Calculated properties

Task: estimate the HSE06+SOC result for rhombohedral GeSb<sub>2</sub>Te<sub>4</sub> (R3m).
Answer: intrinsic Seebeck coefficient at 300 K with DOS scattering -2 μV/K, intrinsic Seebeck coefficient at 600 K with DOS scattering -21 μV/K and intrinsic Seebeck coefficient at 900 K with DOS scattering -16 μV/K

Task: estimate the r2SCAN+SOC result for hole transport in alpha-B.
Answer: maximum power factor per unit relaxation time (PF/τ) at 300 K 4.3 ×10¹⁰ W/(m K² s), maximum power factor per unit relaxation time (PF/τ) at 600 K 14 ×10¹⁰ W/(m K² s) and maximum power factor per unit relaxation time (PF/τ) at 900 K 28 ×10¹⁰ W/(m K² s)

Task: estimate the r²SCAN result for AgCuGeF6 (P-31c) (remark: has imaginary modes; without LO-TO splitting).
Answer: highest phonon wavenumber at q = 0 (without LO–TO splitting) 609 cm^-1

Task: estimate the r2SCAN+rVV10 result for triclinic ZnAl<sub>2</sub>Te<sub>2</sub>Se<sub>2</sub> (P1) (T = 600 K).
Answer: frequency below which phonons contribute 50% of κ<sub>L</sub> in 100 nm grains 45 cm^-1 and frequency below which phonons contribute 90% of κ<sub>L</sub> in 100 nm grains 89 cm^-1

Task: estimate the r²SCAN result for perovskite BaSnO<sub>3</sub> (T = 300 K).
Answer: frequency ω at which the normalized cumulative κ<sub>L</sub> reaches 50% 90 cm^-1 and frequency ω at which the normalized cumulative κ<sub>L</sub> reaches 90% 264 cm^-1

Task: estimate the r²SCAN result for inverse spinel Zn<sub>2</sub>SnO<sub>4</sub> (Imma).
Answer: linear strain along a (%) per 1% increase in volume 0.39, percent change in lattice parameter b per 1% change in volume 0.24 and Δc/c<sub>0</sub> in percent at a ΔV/V<sub>0</sub> of 1% 0.37

Q: What does HSE06+SOC give for hole transport in monoclinic SrVO<sub>2</sub>(PO<sub>4</sub>) (P2<sub>1</sub>/c) (remark: The holes are so heavy that they may hop rather than move in bands, which the calculation assumes)?
A: The Seebeck coefficient at 300 K and a carrier concentration of 1e+18 cm⁻³ is 671 μV/K, the Seebeck coefficient at 300 K and a carrier concentration of 1e+19 cm⁻³ is 473 μV/K, the Seebeck coefficient at 300 K and a carrier concentration of 1e+20 cm⁻³ is 278 μV/K and the Seebeck coefficient at 300 K and a carrier concentration of 1e+21 cm⁻³ is 109 μV/K.

Q: What does r2SCAN+U give for CaFeTeO6 (P312)?
A: The ΔE<sub>f</sub> is -1.82 eV per atom.